DFT results

Task: estimate the GGA-PBE result for ZrSi (space group P63/mmc, hexagonal) (remark: doubtful: it includes the strain energy of another functional's geometry).
Answer: total energy with respect to the Pnma structure 685.8 meV/atom

Q: What does LDA (VWN) give for SnSe (space group P63mc) (remark: doubtful: it includes the strain energy of another functional's geometry)?
A: The total energy with respect to the Pnma structure is 170.7 meV/atom.